Computed values

| compound | case | theory | remark | result |
|---|---|---|---|---|
| La,Sc-codoped polar orthorhombic (Pca2_1) HfO2 with La on 6.25% and Sc on 6.25% of the cation sites and compensating vacancies on 3.12% of the O sites | stress-free, one quasi-random Hf28La2Sc2O62 cell, lowest unconstrained path found for polarization reversal in 32 formula units | r²SCAN+rVV10 | - | V/N_cation at the transition state 33.50 Å^3; calculated Eg (at the transition state) 3.6 eV |
| polar orthorhombic (Pca21) Hf0.5Zr0.5O2 with Bi on 18.8% of the cation sites and compensating vacancies on 4.69% of the O sites | stress-free, one quasi-random Hf13Zr13Bi6O61 cell, uniform polarization reversal with the polar and spacer layers swapping roles | r²SCAN+rVV10 | includes an atom's hop to another site | V/N_cation at the transition state 35.60 Å^3; calculated Eg (at the transition state) 2.9 eV |
| Ti-doped tetragonal HfO2 (P42/nmc) with 6.25% of the cation sites substituted | clamped to the polar phase's (111) plane at 0% biaxial strain, in its own lowest orientation, one quasi-random Hf30Ti2O64 cell | r²SCAN+rVV10 | - | average volume per cation 33.13 Å^3; average in-plane normal stress, (σ1 + σ2)/2, tension positive 0.4 GPa |
| Hf0.5Zr0.5O2 in the tetragonal P42/nmc structure with Sc replacing 6.25% of the cations, charge-balanced by vacancies on 1.56% of the O sites | clamped to the polar phase's (111) plane at +1% biaxial strain, in its own lowest orientation, one quasi-random Hf15Zr15Sc2O63 cell | r²SCAN+rVV10 | - | average volume per cation 33.48 Å^3; average in-plane normal stress, (σ1 + σ2)/2, tension positive 1.3 GPa |
| polar orthorhombic (Pca21) ZrO2 with Al on 6.25% of the cation sites and compensating vacancies on 1.56% of the O sites | (001) film at +2% biaxial strain, one quasi-random Zr30Al2O63 cell, lowest unconstrained path found for polarization reversal in 32 formula units | r²SCAN+rVV10 | the polar phase is strongly distorted | V/N_cation at the transition state 34.66 Å^3; calculated Eg (at the transition state) 4.1 eV |
| Ti-doped tetragonal Hf0.5Zr0.5O2 (P42/nmc) with 3.12% of the cation sites substituted | stress-free, one quasi-random Zr16Hf15TiO64 cell | r²SCAN+rVV10 | - | average volume per cation 33.21 Å^3 |
| polar orthorhombic HfO2 (space group Pca2₁) | (111) film at +3% biaxial strain | r²SCAN+rVV10 | - | average volume per cation 34.27 Å^3; mean anion polar displacement (fluorite reference) 0.247 Å; average in-plane normal stress, (σ1 + σ2)/2, tension positive 9.4 GPa |
| Al0.67Sc0.33N, layered hexagonal, buckling suppressed by constraint, cation-site dopants Mg (8.33%) and Ti (8.33%) | stress-free, one quasi-random Al24Sc16Ti4Mg4N48 cell | r²SCAN+rVV10 | - | average volume per cation 22.41 Å^3; lattice constant ratio (c/a) 1.243 |
| polar orthorhombic (space group No. 29) ZrO2 with Ca on 3.12% of cation sites, compensating V_O on 1.56% and uncompensated V_O on 1.56% of O sites | stress-free, one quasi-random Zr31CaO62 cell, uniform polarization reversal with the polar and spacer layers swapping roles | r²SCAN+rVV10 | - | V/N_cation at the transition state 34.03 Å^3; calculated Eg (at the transition state) 1.5 eV |
| rock salt-type Al0.83Sc0.17N:Y (2.08% of cations) | stress-free, one quasi-random Al39Sc8YN48 cell | r²SCAN+rVV10 | - | average volume per cation 17.89 Å^3 |
| antipolar Pbca ZrO2 co-doped with 6.25% La and 6.25% Gd on the cation sublattice and charge-compensated by 3.12% vacancies on the O sublattice | stress-free, one quasi-random Zr28La2Gd2O62 cell | r²SCAN+rVV10 | - | average volume per cation 34.92 Å^3 |
| wurtzite Al0.67Sc0.33N with Zn on 12.5% of the cation sites and compensating vacancies on 4.17% of the N sites | stress-free, one quasi-random Al26Sc16Zn6N46 cell | r²SCAN+rVV10 | - | average volume per cation 23.47 Å^3; lattice constant ratio (c/a) 1.494; ū (cell-averaged internal parameter) 0.4097 |